DFT results

* Cs2Na3LiAs2 [Pm, No. 6], neutral vacant cesium site (site 2 of 2), 32-atom supercell: PBEsol+D3(BJ) (remark: doubtful) net spin magnetisation per cell 0.420 Bohr magnetons, largest atomic spin magnetic moment 0.042 Bohr magnetons
* Y3Cu2Ga7 [C2/m, No. 12], neutral vacant copper site, supercell size: 36 atoms, reference: pure elements: PBEsol (remark: doubtful: it relaxed to a cell whose proportions differ from the given one's by over 8%) E_f 0.5 eV
* Ba2Ga3Si [P-6m2, No. 187], neutral vacant gallium site (site 1 of 3), 24-atom supercell: rMGGAC density of states within about 0.4 eV of the Fermi energy 0.468 states/eV per atom
* L21 Co2FeSi: N12 (remark: doubtful) degree of spin polarisation around E_F -68.42 %
* Nb2CSe2 [R-3m, No. 166], sheet, 2-layer-thick film: r2SCAN+rVV10 cleaving energy 0.4 J m-2
* Ti2CuAl3(10-10) slab [P63/mmc, No. 194], 4.4 Å slab: PBEsol total magnetic moment per atom 0.2 μB/atom
* Ru2CuAl3(100) slab [P4/nmm, No. 129], 4.2 Å slab: r²SCAN surface energy σ 2.1 J m-2
* LaZn2GaGe(010) slab [Imm2, No. 44], 4.3 Å slab: r²SCAN work function 4.3 eV
* Mg2GeSe4(101) slab [I-42m, No. 121], 15.7 Å slab: r²SCAN electron affinity χ 4.3 eV
* SnSi6C2Ge5 [P1, No. 1], neutral vacant carbon site (next to 3 Si and 1 Sn), supercell size: 28 atoms, reference: pure elements: PBEsol E_f -0.7 eV
* La3Ni4InGa [Cm, No. 8]: PET-OMat-S (machine-learned potential) transverse wave speed c_T in a polycrystalline solid 1.618 km/s, θ_D from elastic constants 198.1 K
* V5GaGe2 [C2/c, No. 15], neutral antisite germanium on the vanadium sublattice (6-fold site), 32-atom supercell: rev-vdW-DF2 density of states within about 0.4 eV of the Fermi energy 0.827 states/eV per atom
* antarcticite (CaH12O6Cl2), neutral vacant chlorine site, 42-atom supercell: HSE06 calculated largest energy gap near the Fermi level 4.489 eV, calculated electronic gap between occupied and empty levels 0.437 eV, net spin magnetisation per cell 1 Bohr magnetons, largest atomic spin magnetic moment 0.025 Bohr magnetons
* FrCoF3 [P63/mmc, No. 194], iron substitutional on cobalt, 1 out of 6: PBEsol density of states within about 0.4 eV of the Fermi energy 0.613 states/eV per atom, degree of spin polarisation around E_F -100 %, net spin magnetisation per cell 19 Bohr magnetons, largest atomic spin magnetic moment 3.717 Bohr magnetons
* famatinite-type In3GaAs4, neutral vacant gallium site, 32-atom supercell: PBEsol calculated electronic gap between occupied and empty levels 0.000 eV
* VPd [P4/mmm, No. 123]: HSE06 (remark: doubtful: it includes the strain energy of another functional's geometry) heat of formation -0.2 eV atom⁻¹
* Nb3V8Al [P3m1, No. 156]: HSE12s density of states within about 0.4 eV of the Fermi energy 0.870 states/eV per atom
* Y3Sc2In2N7 [R3m, No. 160], neutral antisite yttrium on the scandium sublattice (site 2 of 2), supercell size: 42 atoms, reference: pure elements: PBEsol E_f 0.3 eV
* chromium disilicide (CrSi2) [Fddd, No. 70], neutral antisite chromium on the silicon sublattice, 36-atom supercell: PBEsol net spin magnetisation per cell 2.012 Bohr magnetons, largest atomic spin magnetic moment 1.769 Bohr magnetons
* Sr2Ca2Pt2Pd [R3m]: HSE06 density of states within about 0.4 eV of the Fermi energy 0.271 states/eV per atom, Hill-averaged shear modulus G_H 20.85 GPa, Young's modulus (Voigt–Reuss–Hill average) 54.29 GPa, highest Γ-point phonon frequency of the simulation cell 180.4 cm⁻¹, E_mix (ref. Ca4Pt2Pd and Sr4Pt2Pd, both R-3m) 23.17 meV atom⁻¹, Poisson's ratio (Voigt–Reuss–Hill average) 0.302
* Rb2TiCl4Br2(101) slab [I4/mmm, No. 139], 11.7 Å slab: HSE06 surface energy σ 0.1 J m-2
* LiBeAs(11-20) slab [P63mc, No. 186], 7.7 Å slab: PBEsol+D3(BJ) electron affinity χ 2.8 eV
* NbRhPt3, (001) film, ~8 Å slab cut parallel to {110} of the tetragonal parent structure, with Ta occupying the outermost Nb sites: PBEsol mean nearest-neighbour distance 2.632 Å, distance between the outermost atomic planes 5.724 Å, shortest interatomic distance between a substituted site and the remainder of the film 2.603 Å
* MgScGaSe4 [P222, No. 16]: HSE06 Hill-averaged shear modulus G_H 12.62 GPa, Young's modulus (Voigt–Reuss–Hill average) 33.80 GPa, E_mix (ref. MgSc2Se4 and MgGa2Se4, both P-42m) 16.38 meV atom⁻¹, Poisson's ratio (Voigt–Reuss–Hill average) 0.339, polycrystalline longitudinal sound velocity 3.642 km/s, transverse wave speed c_T in a polycrystalline solid 1.798 km/s